With r2SCAN+rVV10+SOC, we obtain for Pb on the In site (next to 4 As) in In5NAs4 in I-4 (1 of 20 replaced) (remark: doubtful) a ΔE_sub of 1.30 eV.
With DFT-HSE06, we obtain for the (001) surface of Sr2Ag in C2/m (15.0 Å film) a computed energy gap of 0.00 eV.
Calculations on Ga2BaGe2 in P-3m1 with DFT-r2SCAN yield a formation energy of -0.40 eV/atom.
With rVV10, we obtain for Nb on the Hf site (site 1 of 3) in VHf3S8 in P2/m (1 of 6 replaced) a DOS within ~0.4 eV of E_F of 0.397 states/eV per atom, an electron spin polarization in an energy window around E_F of 57.78 %, a total magnetization of the cell of 2.318 Bohr magnetons and a highest spin magnetic moment among all atomic sites of 1.124 Bohr magnetons.
With DFT-r2SCAN, we obtain for a (110) slab of Cu7Ag3 in P4/mmm (8.0 Å thick film) a WF of 4.59 eV.
Calculations on Nb substituting for Ti in TiIrZn2 in F-43m (1 in 8) with DFT-PBEsol yield a ΔE_sub of 0.59 eV.
With BLYP, we obtain for a (11-20) slab of CuMg2Ca2 in R-3m (10.4 Å thick film) (remark: doubtful: it includes the strain energy of another functional's geometry) a surface formation energy of 0.44 J/m^2.
With DFT-HSE06, we obtain for a (11-20) slab of GaPtCa in P-6m2 (4.3 Å thick film) (remark: doubtful) a DOS within ~0.2 eV of E_F of 0.466 states/eV per atom.
With DFT-r2SCAN, we obtain for the (010) surface of GaTaO4 in Pna21 (9.3 Å film) a surface formation energy of 1.80 J/m^2.
Calculations on a neutral Li interstitial defect in Pb6SSe4Te in P1 (36 atoms per supercell) with DFT-PBEsol yield a maximum host-atom displacement of 0.384 angstrom.
Calculations on GaCr2C MAX phase in P6_3/mmc with BEEF-vdW yield a DOS within ~0.4 eV of E_F of 0.929 states/eV per atom.
With DFT (LDA), we obtain for an atomically thin sheet of InSbS in Cm (1 monolayer) (remark: doubtful) an electron affinity of 5.42 eV.